r2SCAN+rVV10 predicts that In(SeO<sub>3</sub>)Cl (Pbca) (temp. 600 K) has a median free path (heat carriers) of 18 nm, a median speed (heat carriers) of 2.4 km/s and a median lifetime (heat carriers) of 7.8 ps.
DFT (r2SCAN) gives USi<sub>3</sub> (uranium trisilicide) (Pm-3m) a rms displacement along one axis at 0 K (U) of 0.026 Å and a rms displacement along one axis at 0 K (Si) of 0.052 Å.
HSE06+SOC gives hole transport in CoAuSe<sub>2</sub> (R-3m) a highest power factor over relaxation time (with a coefficient of at least 100 microvolt per K, 300 K) of 2.5 ×10¹⁰ W/(m K² s), a highest power factor over relaxation time (with a coefficient of at least 100 microvolt per K, 600 K) of 7.0 ×10¹⁰ W/(m K² s) and a highest power factor over relaxation time (with a coefficient of at least 100 microvolt per K, 900 K) of 16 ×10¹⁰ W/(m K² s).
HSE06+SOC predicts that hole transport in Sr<sub>5</sub>Nb<sub>4</sub>O<sub>15</sub> (P-3m1) has a highest power factor over relaxation time (300 K) of 9.0 ×10¹⁰ W/(m K² s), a highest power factor over relaxation time (600 K) of 21 ×10¹⁰ W/(m K² s) and a highest power factor over relaxation time (900 K) of 27 ×10¹⁰ W/(m K² s).
HSE06+SOC gives CB electrons in K<sub>2</sub>Sn(NH<sub>2</sub>)<sub>6</sub> (R-3) a highest power factor over relaxation time (300 K) of 2.8 ×10¹⁰ W/(m K² s), a highest power factor over relaxation time (600 K) of 7.8 ×10¹⁰ W/(m K² s) and a highest power factor over relaxation time (900 K) of 14 ×10¹⁰ W/(m K² s).
DFT (r2SCAN) predicts that Ti<sub>2</sub>Pd<sub>2</sub>InSb (I-42d) (temp. 600 K) has a median free path (heat carriers) of 47 nm, a median speed (heat carriers) of 2.6 km/s and a median lifetime (heat carriers) of 16 ps.
DFT (r2SCAN) gives Ba<sub>2</sub>Sn (Pnma) (remark: without LO-TO splitting) a highest zone-center phonon of 110 cm⁻¹.
DFT (r2SCAN) predicts that Mg<sub>2</sub>AlCr<sub>3</sub>S<sub>8</sub> (R-3m) (temp. 600 K) has a frequency below which heat is carried (50%) of 64 cm-1 and a frequency below which heat is carried (90%) of 180 cm-1.